Simulation summary

Task: estimate the r²SCAN result for NbPd6Cu (Amm2, orthorhombic).
Answer: volume 14.8 Å^3/atom

Task: estimate the HLE17 result for GeH3Cl (Cmc21) (remark: doubtful).
Answer: directionally averaged hole effective mass (harmonic mean) 2.206 m_0